Simulation summary

Compound, Space group, Case, Method, Remark, M_tot per cell [μB], Largest on-site spin moment [μB]
gamma-Mg2SiO4, -, "substitutional Bi on the Mg site (Bi_Mg), doped with 25% bismuth", DFT-LDA, doubtful, 0.240, 0.075
Al5NP4, I-4, "neutral Al vacancy (V_Al) (next to 4 P), 30-atom supercell", LAK, -, 3, 0.298
delafossite CuInO2, R-3m, "Nb substituting for In, 1 in 7", rSCAN, "doubtful: the moment doesn't fit the electron count, so bands are partly filled on this k-mesh", 0.894, 0.736
MgZn2O3 (magnesium zinc oxide), P-3m1, "substitutional Mn on the Zn site (Mn_Zn) (site 2 of 2), 1 of 16 replaced", r2SCAN meta-GGA, -, 5, 4.360